When a neutral In-on-Al antisite in In5AlAs6 (P-1) (48-atom cell, from the pure elements) is calculated with LDA (remark: doubtful: it includes the strain energy of another functional's geometry), the defect formation energy is 0.14 eV.
We ran HSE06 on a neutral Ru-site vacancy in SrRuSi3 (I4mm) (25-atom cell, from the pure elements) (remark: doubtful: it includes the strain energy of another functional's geometry) and found that its defect formation energy is 1.98 eV.
When neutral Cr on the In site in CrAu6In (P4/mmm) (32-atom cell, from the pure elements) is calculated with OFR2 (remark: not the ground state; doubtful: it includes the strain energy of another functional's geometry), the defect formation energy is 0.72 eV.
We ran LDA on a neutral Sb-site vacancy (site 4 of 4) in In8PAs3Sb4 (Pm) (32-atom cell, from the pure elements) (remark: doubtful: it includes the strain energy of another functional's geometry) and found that its defect formation energy is 2.59 eV.
We ran SevenNet-0 (machine-learned potential) on a neutral C interstitial defect in Co2PtNi (P4/mmm) (32-atom cell, from the pure elements) and found that its defect formation energy is 0.58 eV.
We ran N12 on a neutral Sr-site vacancy in Sr2Cu4GeAs3 (P-4m2) (30-atom cell, from the pure elements) (remark: doubtful: it includes the strain energy of another functional's geometry) and found that its defect formation energy is 3.49 eV.
We ran SevenNet-l3i5 (machine-learned potential) on a neutral Cu self-interstitial in YCuAs2 (C2/m) (32-atom cell, from the pure elements) and found that its defect formation energy is 0.34 eV.
When a neutral Pt vacancy in ScHfPtPd (F-43m) (32-atom cell, from the pure elements) is calculated with optB86b-vdW (remark: doubtful: it includes the strain energy of another functional's geometry), the defect formation energy is 3.30 eV.
When a neutral La vacancy in La4AgGa (P4/mcc) (24-atom cell, from the pure elements) is calculated with r²SCAN, the defect formation energy is 1.55 eV.
When a neutral Ba vacancy (site 2 of 2) in Ba3Ti2PbO9 (P-3m1) (30-atom cell, from the pure elements) is calculated with HSE06 (remark: doubtful: it includes the strain energy of another functional's geometry), the defect formation energy is 10.51 eV.
When a neutral Hf-site vacancy in HfPtCuIn (F-43m) (32-atom cell, from the pure elements) is calculated with BEEF-vdW (remark: doubtful: it includes the strain energy of another functional's geometry), the defect formation energy is 1.55 eV.
When neutral In on the Ca site in Ca6InO8 (Fm-3m) (30-atom cell, from the pure elements) is calculated with LDA (remark: doubtful: it includes the strain energy of another functional's geometry), the defect formation energy is 1.54 eV.
When a neutral Pt-site vacancy (site 3 of 4) in VPt4SSe9 (P3m1) (45-atom cell, from the pure elements) is calculated with r2SCAN+D3(BJ)-ATM (remark: doubtful: it includes the strain energy of another functional's geometry), the defect formation energy is 3.46 eV.
We ran HSE06 on neutral Cu on the Al site in CaCu2Al (P6_3/mmc) (32-atom cell, from the pure elements) (remark: doubtful: it includes the strain energy of another functional's geometry) and found that its defect formation energy is 0.81 eV.
We ran MACE-MPA-0 (machine-learned potential) on a neutral As-on-Al antisite (site 4 of 4) in Al8PAs7 (R3) (64-atom cell, from the pure elements) and found that its defect formation energy is 1.21 eV.
We ran HSE06 on a neutral P vacancy (next to 3 Al and 1 In) in In2AlP3 (P21) (24-atom cell, from the pure elements) (remark: doubtful: it includes the strain energy of another functional's geometry) and found that its defect formation energy is 3.92 eV.